Computed values

ωB97X-D3(BJ) run on gas-phase formation of Zr(CH3CH2O)Cl3 and HCl from ZrCl4 and CH3CH2OH by protonolysis finished: new Zr–O bond length in the first product = 1.86 angstrom, Zr–O Mayer bond order in the first product (new bond) = 1.08, Hirshfeld atomic charge of zirconium in product 1 = 0.69 e, H-Cl bond length in the second product (bond formed by the reaction) = 1.28 angstrom, MBO(H–Cl) for the new bond in the second product = 0.99
B3LYP-D4/C-PCM run on TS1 (aqueous Zr–O cleavage by HF2⁻, Zr(OH)3-OZr(OH)3 cluster model of ZrO2), no further explicit waters, etchant at 1 mol/L, a path on which the metal first binds the new group; at this point: Zr-F forms and H transfer finished: Zr–O distance to the leaving group = 1.964 angstrom, imaginary frequency (absolute value) = 83 cm⁻¹, interatomic distance r(Zr-F) for the developing bond = 3.114 angstrom, angle between the incoming and leaving groups at the reaction center = 77 deg
B3LYP-D4/C-PCM run on TS3 (Zr(OH)F2-OZr(OH)3 + H3PO4, Zr–O cleavage path, ZrO2 cluster model, aq.), 3 further explicit waters, etchant at 1 mol/L, a path on which the metal first binds the new group; at this point: Zr-O forms finished: Zr–O distance to the leaving group = 2.134 angstrom, imaginary frequency (absolute value) = 105 cm⁻¹, interatomic distance r(Zr-O) for the developing bond = 3.046 angstrom, angle between the incoming and leaving groups at the reaction center = 78 deg
B3LYP-D4/C-PCM run on first transition state in the aqueous cleavage of the Zr-O bond of ZrF3-OSi(OH)3 (a cluster model of a silicate of Zr) by HCl, 3 further explicit waters, etchant at 1 mol/L, its parts already together, a path on which the metal first binds the new group; at this point: Zr-Cl forms finished: Zr–O distance to the leaving group = 2.010 angstrom, imaginary frequency (absolute value) = 80 cm⁻¹, interatomic distance r(Zr-Cl) for the developing bond = 3.269 angstrom, angle between the incoming and leaving groups at the reaction center = 76 deg